Simulation summary

Q: What does DFT-PBEsol give for monoclinic Sb₈Te₃Se₃ in No. 12 (remark: doubtful: it includes the strain energy of another functional's geometry)?
A: The heat of formation is -0.1 eV atom⁻¹.

Task: estimate the DFT-PBEsol result for the trigonal IrCoNiSi₆ (11-20) surface in No. 156 (5.8 Å thick).
Answer: mean nearest-neighbour distance 2.296 angstrom, z_max − z_min of the slab's atomic positions 3.957 angstrom and shortest interatomic contact 2.231 angstrom

Q: What does r2SCAN+D3(BJ) give for an ultrathin sheet of monoclinic Bi₅SbTe₉ in No. 8 (number of layers: 1)?
A: The heat of formation is -0.2 eV atom⁻¹.

Task: estimate the DFT-PBE result for hexagonal Ni₂SSe in No. 187 (remark: without LO-TO splitting).
Answer: highest Γ-point phonon frequency 223 cm-1

Task: estimate the RPBE result for the 3C-AlN (110) surface (15.5 Å thick).
Answer: electron affinity χ 2.6 eV
In experiments on AlN (P63mc), the electron affinity is 1.9 eV.

Task: estimate the PBE+D3 result for hexagonal CsNa₄Ba in No. 187.
Answer: density of states within about 0.4 eV of the Fermi energy 0.754 states/eV per atom

Task: estimate the HSEsol result for monoclinic SnGe₂Se₃ in No. 8.
Answer: calculated Eg (direct) 0.408 eV

Task: estimate the DFT (LDA) result for an ultrathin sheet of monoclinic SnGeSSe in No. 6 (number of layers: 1) (remark: doubtful).
Answer: electron affinity χ 3.9 eV